Sn7S2Se2Te3 [C2/m] by PBEsol → lattice constant a 18.75 Å, lattice constant b 4.267 Å, lattice constant c 10.35 Å, density 6.192 g/cm³, mean distance to the nearest neighbour 2.934 Å, β of the conventional cell 111.6 °
ordered In0.8Ga0.2P0.2Sb0.8 [R3m] by PBEsol → density of states within about 0.2 eV of the Fermi level 0.092 states/eV per atom, shear modulus (Hill average) 20.58 GPa, Young's modulus (Hill average) 53.72 GPa, elastic constant C11 73.42 GPa, elastic constant C12 32.45 GPa, elastic constant C13 28.60 GPa
ordered Mg0.5Zn0.5Pd [Fm-3m] by LDA (remark: doubtful: the k-mesh, or the interpolation on it, may be too coarse) → density of states within about 0.4 eV of the Fermi level 0.342 states/eV per atom
La3 O7 Pt2 [I4/mmm], at the lattice parameters of La3Ni2O7 by r2SCAN+rVV10 → density of states within about 0.4 eV of the Fermi level 0.131 states/eV per atom
Ag1 Sc4 Zr1 [P4/mmm], +1.6% (001) biaxial strain by MACE-MPA-0 (machine-learned potential) → energy relative to the unstrained cell 2.285 meV/atom, mean in-plane stress, positive in tension 0.984 GPa
Be2 Bi1 P3 Sn2 [C2] by vdW-DF2 → bulk modulus 53 GPa
Hg1 Pb1 Se4 Sn2 [Imma], Imma atomic arrangement with 62% mixed pairs by HSE06 (remark: doubtful: it includes the strain energy of another functional's geometry) → energy of formation -0.4 eV/atom
Ga1 Ir2 Sc1 [Fm-3m] by LDA → bulk modulus 231 GPa
C8H14O6Se2 [P-1] by HSE06+D3 → theoretical smallest direct gap 5.992 eV
Fe1 Hf2 In1 [P4/mmm] by PBEsol → density 12.10 g/cm³, mean distance to the nearest neighbour 2.785 Å, lattice constant a 3.114 Å, mean distance from the Hf site to its 13 nearest neighbours 2.976 Å
Cu1 Mg7 O8 [R-3m] by PBEsol+DMFT → largest lasting moment of a d shell in the paramagnet 0.927 μB, largest instantaneous moment of a d shell 0.963 μB
CrAl3 [I4/mmm], +2% uniaxial strain along [001], other dimensions held by HSE06 (remark: not the ground state) → theoretical band gap 0.0 eV